With RPBE//r2SCAN+rVV10, we obtain for the reaction O-GaCl2* + H2O → O-GaCl(OH)* + HCl (co-reactant's ligand exchange; following O-H* + GaCl3 → O-GaCl2* + HCl; the grafted Ga is bonded to one O and one OH of the surface) on α-cristobalite SiO2(101) surface with 4.9 single silanol groups/nm² (calculated in a cell of 1.63 square nanometers) (remark: r2SCAN+rVV10 missed its lab check on barriers; a higher saddle may lie on the way) an activation barrier (from the adsorbed state) of 1.35 eV, a transition-state energy (relative to the separated reactants) of 0.86 eV, a reverse barrier (from the adsorbed products) of 0.28 eV and an overall barrier (largest rise from any state to a later one, desorption included) of 1.35 eV. With harmonic transition-state theory on rev-vdW-DF2, we obtain for the reaction SiBr2I2* → SiBr2I* + I* on Si/Ti-terminated C54-TiSi2(131) (axes a < b < c) (remark: this method missed its lab check on barriers; it probably has a faster way to split; a reactant or product has no intact minimum; further bonds break past the saddle) a log10 of the backward rate constant in s⁻¹ (300 °C, per site at unit coverages) of 0.8.